crystal; symmetry; case; functional; a_iso(¹⁷O) [MHz]; uniaxial hyperfine constant b of the oxygen-17 nucleus (A∥ = a + 2b) [MHz]; ∫(ρ↑ − ρ↓) dV over the atom's Voronoi cell [electrons]
monoclinic HfO2; P21/c; S on O's site next to W on Hf's site, charge +1, spin 1/2, on the O site with 4 Hf at a mean 2.20 Å, about C1 symmetry, nucleus: O with 1 W at 1.95 Å and 2 Hf at 2.10 Å, 1.95 Å from the atom with the most spin; DD-PBE0 on HSE06 geometries; 0.08; -5.47; 0.035